Computed values

Calculations on NaSr2SbO4 in Pmn21 with r²SCAN yield a bulk modulus of 67 GPa. With r²SCAN+U+rVV10, we obtain for Co8CrO51Si16Ti4 in P1, no. 1 (remark: the magnetic order is undecided) a net moment of 0.30 μB/atom. With GGA-PBEsol, we obtain for GeHgIn2P4 in P-42m, no. 111 a shear modulus of 33 GPa and a Young's modulus of 85 GPa. With r²SCAN, we obtain for GeReTa2 in P4/nmm, no. 129 a net moment of 0.00 μB/atom.